Simulation summary

According to HSE06 ΔSCF on r2SCAN geometries, an O atom (neighbours Ga at 1.92 Å (which has 5 O), Zn at 1.94 Å (4 O), Zn at 2.08 Å (5 O), In at 2.36 Å (6 O)) in a-InGaZnO4 model prepared by cooling at 270 K/ps (pristine, quenched model 7) (remark: not checked against measurements; a learned potential made the glass) has an O 1s chemical shift in binding energy, referenced to the average of all O sites in the defect-free film of -0.29 eV.